* Co₇W (space group No. 187): r²SCAN + SOC magnetocrystalline anisotropy constant -1.65 MJ/m³, magnetic anisotropy energy (MAE) -0.13 meV per magnetic atom
* PtAcH₂ (space group No. 166): r²SCAN V_zz at the Pt nucleus -63.8 ×10²¹ V/m², Pt quadrupolar asymmetry parameter η_Q 0.00
* Al₃GaIrCa (space group No. 51), iridium-193 Mössbauer spectra: r²SCAN electric quadrupole splitting at the iridium nucleus 1.11 mm/s, V_zz at the Ir nucleus 6.86 ×10²¹ V/m², Ir quadrupolar asymmetry parameter η_Q 0.53
* NiGeIrO₆ (space group No. 163), iridium-193 Mössbauer spectra: r²SCAN electric quadrupole splitting at the iridium nucleus 1.23 mm/s, V_zz at the Ir nucleus 7.98 ×10²¹ V/m², Ir quadrupolar asymmetry parameter η_Q 0.02
* Fe5Ni4Cu (space group P-1): r²SCAN + SOC magnetocrystalline anisotropy constant 1.26 MJ/m³, magnetic anisotropy energy (MAE) 0.099 meV per magnetic atom, anisotropy field 1.8 T, dimensionless magnetic hardness (κ) 0.71, theoretical (BH)_max 629 kJ/m³
* Pd₂SrBaP₂ (space group No. 164): r²SCAN VLT (10 nm film) 49 %
* FeHfGe (space group No. 129): r²SCAN + SOC orbital moment μ_L of Hf for spins parallel to the c axis 0.002 μ_B, μ_orb of Hf (spins ∥ [110]) -0.029 μ_B, μ_orb of Fe (spins ∥ [110]) 0.098 μ_B, μ_orb of Ge (spins ∥ [110]) 0.000 μ_B
* Bi₄Te₃Se₃ (space group No. 160), negative charge carriers (e⁻): HSE06 + SOC Seebeck coefficient (1e+18 cm⁻³ doping, 900 K) -17 μV/K, Seebeck coefficient (1e+19 cm⁻³ doping, 900 K) -55 μV/K
* Ca₂Ba₃Si₂N₆ (space group No. 15), negative charge carriers (e⁻): r²SCAN + SOC Seebeck coefficient (1e+21 cm⁻³ doping, 600 K) -50 μV/K
* FeMnTi₂ (space group No. 123): r²SCAN + SOC orbital moment μ_L of Ti for spins parallel to the c axis -0.012 μ_B, orbital moment μ_L of Mn for spins parallel to the c axis 0.020 μ_B, orbital moment μ_L of Fe for spins parallel to the c axis 0.026 μ_B, orbital magnetic moment of manganese with spins along the a axis 0.019 μ_B, orbital magnetic moment of iron with spins along the a axis 0.024 μ_B
* AgMgPO4 (space group I-4): r²SCAN one-dimensional rms displacement of Ag atoms at 0 K 0.049 angstrom, one-dimensional rms displacement of Mg atoms at 0 K 0.053 angstrom, one-dimensional rms displacement of P atoms at 0 K 0.044 angstrom, one-dimensional rms displacement of O atoms at 0 K 0.063 angstrom
* Ga₃Zn₃Pd₂Ir (space group No. 189): r²SCAN V_zz at the Ir nucleus 10.1 ×10²¹ V/m², Ir quadrupolar asymmetry parameter η_Q 0.00, magnitude of C_Q(Ir) 198 MHz, position of the highest-frequency peak in the iridium NQR spectrum 99.2 MHz